Computed values

Formula  Case  Method  Remark  out-of-plane IR intensity per cell [km/mol]
α-cristobalite SiO<sub>2</sub>(101) surface with 4.9 single silanol groups per nm²  band of the bend of OH bonded to Si (mixed with the Si-O stretch of O bonded to Hf and Si; the lower in wavenumber of 2 such; one mode per cell) at the reacting site after the step Hf-O-H* + SiH(NMe2)3 → Hf-O-SiH(NMe2)2* + HNMe2 (earlier: HfCl4 binds at O-H and loses Cl as HCl, then H2O replaces the grafted group's Cl with OH, releasing HCl (three times)), 1.6 nm² supercell  r²SCAN+rVV10  not checked against measurements; the product may have lower forms  29
amorphous InGaZnO<sub>4</sub> with a surface OH density of 6.9 nm⁻²  band of the torsion of OH bonded to Ga (mixed with the bend of OH bonded to In and Zr; 2 modes per cell) at the reacting site after the step O-ZrCl3* + H2O → O-ZrCl2(OH)* + HCl (earlier: ZrCl4 binds at O-H and loses Cl as HCl), 1.2 nm² supercell  rev-vdW-DF2  not checked against measurements; one small patch, and a learned potential made the glass; other bonds also changed, which the equation doesn't show; the product may have lower forms  53
H-terminated Si(100)-(2×1) (one H per dimer atom)  band of the C-H stretch of CH bonded to two C and Hf (8 modes per cell) at the reacting site after the step Si-H* + Hf(MeCp)2Me(OMe) → Si-Hf(MeCp)2(OMe)* + CH4, 1.2 nm² supercell  DFT-PBEsol  not checked against measurements; the product may have lower forms  1.7